{"compound": "Cu solute at the (101̄3)[12̄10] symmetrical tilt grain boundary in hcp Ru", "system": "one impurity atom per 0.67 nm²", "method": "DFT (PBEsol)", "remark": "the same calculation in r2SCAN missed its lab check", "segregation energy from a substitutional site in bulk Ru (negative if bound) (most stable site) [eV]": -0.62}
{"compound": "W at the Ru/TiN coincidence phase boundary, (0001) plane of Ru against the N-terminated (111) plane of TiN", "system": "1 solute per 1.01 nm², 16:13 surface unit cell match, twist angle 13.9°, TiN strain 0.3% and 0.3%", "method": "DFT (PBEsol)", "remark": "not checked against measurements; an idealized interface, with no sites tried inside the TiN", "segregation energy from a substitutional site in bulk Ru (negative if bound) (most stable site) [eV]": -1.06}
{"compound": "Cu at the Ru(0001)/N-terminated wurtzite AlN(0001̄) coincidence interface", "system": "1 solute per 0.76 nm², 4:3 surface unit cell match, twist angle 30°, AlN strain 0.5% and 0.5%", "method": "RPBE", "remark": "not checked against measurements; an idealized interface, with no sites tried inside the AlN", "segregation energy from a substitutional site in bulk Ru (negative if bound) (most stable site) [eV]": -0.64}
{"compound": "interfacial P at coincident Ru(0001)/low-quartz SiO₂(0001) (O-terminated)", "system": "1 solute per 0.82 nm², 13:4 surface unit cell match, twist angle 13.9°, SiO₂ strain -0.9% and -0.9%", "method": "r2SCAN meta-GGA", "remark": "not checked against measurements; an idealized interface, with no sites tried inside the SiO2", "segregation energy from a substitutional site in bulk Ru (negative if bound) (most stable site) [eV]": -2.22}
{"compound": "Al at the coincidence-site-lattice interface Ru(0001)/β-Si₃N₄(0001)", "system": "solute in place of Ru, 0.9 Å away from the interface plane, areal density one solute per 1.58 nm², 25:3 cell matching, rotation angle 30°, Si₃N₄ in-plane strains of 2.6% and 2.6%", "method": "r2SCAN meta-GGA", "remark": "not checked against measurements; an idealized interface, with no sites tried inside the Si3N4", "segregation energy from a substitutional site in bulk Ru (negative if bound) [eV]": -0.68}
{"compound": "copper at the coincidence-lattice interface between Ru(0001) and the Ta-terminated (0001) face of WC-type TaN", "system": "on the most loosely packed Ru site, 1.01 nm²/solute, 16:13 matched surface cells, rotated 13.9°, TaN strained by 2.2%/2.2%", "method": "r2SCAN meta-GGA", "remark": "not checked against measurements; an idealized interface, with no sites tried inside the TaN", "segregation energy from a substitutional site in bulk Ru (negative if bound) [eV]": -0.43}
{"compound": "Si at the coincidence interface of Ru(0001) with bcc Ta(110)", "system": "one solute atom per 0.76 nm², matched at 6:5 surface cells, rotated by 19.5°, Ta strained by 0.2% and -1.8%", "method": "r2SCAN meta-GGA", "remark": "not checked against measurements; an idealized interface, with no sites tried inside the Ta", "segregation energy from a substitutional site in bulk Ru (negative if bound) (most stable site) [eV]": -0.50}